Calculated properties

rutile O2Sn (space group P4_2/mnm, no. 136), aluminum substituting for tin adjacent to zinc substituting for tin, charge-state-specific ground-state geometry | DFT (r2SCAN) (remark: the supercell may bias an open shell's anisotropy; not checked against measurements) | slope of the formation energy with tensile biaxial strain in the (001) plane (charge -2, Fermi level at the valence band top) 28 meV/% | slope of the formation energy with tensile strain under uniaxial stress along [100] (charge -2, Fermi level at the valence band top) 6 meV/%